Computed values

HSE06 hybrid DFT run on wurtzite Al0.67Sc0.33N:Si with 12.5% cation-site substitution and 4.17% of cation sites vacant for charge compensation, zero external stress, random alloy modelled by one Al24Sc16Si6N48 SQS, no domain walls (remark: not checked against measurements) finished: piezoelectric constant e33 = 2.17 C/m², piezoelectric constant e31 = -0.49 C/m², piezoelectric constant e15 = -0.26 C/m², piezoelectric constant e31,f of a clamped film = -1.62 C/m²
DFT-LDA run on polar Pca2₁ phase of ZrO2 with 6.25 cat.% Y and 6.25 cat.% Ta, film orientation (001), biaxial strain 0%, alloy model: one Zr28Y2Ta2O64 SQS, domain state: single, tensor axes: 1 = long axis, 3 = P direction from the fluorite reference (remark: not checked against measurements) finished: piezoelectric constant e33 = -1.79 C/m², piezoelectric constant e31 = -1.23 C/m², piezoelectric constant e32 = -1.66 C/m², piezoelectric constant e15 = -0.16 C/m², piezoelectric constant e24 = 0.80 C/m²
HSE06 hybrid DFT run on polar orthorhombic (Pca21) HfO2 with Y on 12.5% of the cation sites and compensating vacancies on 3.12% of the O sites, with the dopants filling adjacent cation planes in turn, normal to the polar phase's c axis, stress-free, Hf28Y4O62 cell, single domain, axis 1 the long one and 3 along the polarization as counted from fluorite (remark: not checked against measurements; a more distorted form of the stress-free polar phase is lower) finished: piezoelectric constant e33 = -0.97 C/m², piezoelectric constant e31 = -1.28 C/m², piezoelectric constant e32 = -1.02 C/m², piezoelectric constant e15 = -0.10 C/m², piezoelectric constant e24 = 0.49 C/m²
r2SCAN+rVV10 run on Sc-doped wurtzite GaN with Sc on 33.3% of cation sites, (0001) film, equibiaxial strain -2%, one SQS realization (Ga32Sc16N48), single polarization domain (remark: not checked against measurements) finished: piezoelectric constant e33 = 1.10 C/m², piezoelectric constant e31 = -0.63 C/m², piezoelectric constant e15 = -0.39 C/m², piezoelectric constant e31,f of a clamped film = -1.14 C/m²
r2SCAN meta-GGA run on wurtzite AlN with Sc on 16.7% of the cation sites, with the dopants filling adjacent basal planes in turn, stress-free, Al40Sc8N48 cell, single domain finished: piezoelectric constant e33 = 1.50 C/m², piezoelectric constant e31 = -0.53 C/m², piezoelectric constant e15 = -0.34 C/m², piezoelectric constant e31,f of a clamped film = -1.09 C/m²
DFT-LDA run on Pca2₁ HfO2 with 6.25% Gd on cation sites, compensated by vacancies on 1.56% of O sites, film orientation (111), biaxial strain +2%, alloy model: one Hf30Gd2O63 SQS, domain state: single, tensor axes: 1 = long axis, 3 = P direction from the fluorite reference (remark: not checked against measurements) finished: piezoelectric constant e33 = -1.35 C/m², piezoelectric constant e31 = -1.69 C/m², piezoelectric constant e32 = -1.52 C/m², piezoelectric constant e15 = -0.23 C/m², piezoelectric constant e24 = 0.74 C/m²
DFT-LDA run on wurtzite Al0.67Sc0.33N doped with Ca on 6.25% of cation sites and charge-compensated by vacancies on 2.08% of the N sites, zero external stress, random alloy modelled by one Al29Sc16Ca3N47 SQS, no domain walls (remark: not checked against measurements) finished: piezoelectric constant e33 = 2.72 C/m², piezoelectric constant e31 = -0.69 C/m², piezoelectric constant e15 = -0.35 C/m², piezoelectric constant e31,f of a clamped film = -2.57 C/m²
DFT (PBEsol) run on La-doped wurtzite Al0.67Sc0.33N with La on 8.33% of cation sites, (0001) film, equibiaxial strain -3%, one SQS realization (Al28Sc16La4N48), single polarization domain (remark: not checked against measurements) finished: piezoelectric constant e33 = 1.84 C/m², piezoelectric constant e31 = -0.69 C/m², piezoelectric constant e15 = -0.72 C/m², piezoelectric constant e31,f of a clamped film = -1.60 C/m²
DFT-LDA run on Gd-doped wurtzite AlN with Gd on 33.3% of cation sites, (0001) film, equibiaxial strain +3%, one SQS realization (Al32Gd16N48), single polarization domain (remark: not checked against measurements) finished: piezoelectric constant e33 = 2.53 C/m², piezoelectric constant e31 = -0.66 C/m², piezoelectric constant e15 = -0.26 C/m², piezoelectric constant e31,f of a clamped film = -2.06 C/m²
DFT (PBEsol) run on wurtzite AlN with Ca on 16.7% of the cation sites and Ti on 16.7% of the cation sites, (0001) film at +3% biaxial strain, one quasi-random Al32Ca8Ti8N48 cell, single domain (remark: not checked against measurements) finished: piezoelectric constant e33 = 2.43 C/m², piezoelectric constant e31 = -0.40 C/m², piezoelectric constant e15 = -0.13 C/m², piezoelectric constant e31,f of a clamped film = -2.00 C/m²
r2SCAN meta-GGA run on polar Pca2₁ phase of HfO2 with 6.25 cat.% Lu and 6.25 cat.% Ta, at zero stress, single quasirandom Hf28Lu2Ta2O64 supercell without domain walls, tensor axes: 1 long axis, 3 along P (P = 0 in fluorite) (remark: not checked against measurements) finished: piezoelectric constant e33 = -1.27 C/m², piezoelectric constant e31 = -1.92 C/m², piezoelectric constant e32 = -1.46 C/m², piezoelectric constant e15 = -0.30 C/m², piezoelectric constant e24 = 0.65 C/m²
r2SCAN meta-GGA run on wurtzite Zn0.67Mg0.33O:Al with 4.17% cation-site substitution and 2.08% of cation sites vacant for charge compensation, zero external stress, random alloy modelled by one Zn29Mg16Al2O48 SQS, no domain walls (remark: not checked against measurements) finished: piezoelectric constant e33 = 1.42 C/m², piezoelectric constant e31 = -0.63 C/m², piezoelectric constant e15 = -0.44 C/m², piezoelectric constant e31,f of a clamped film = -1.39 C/m²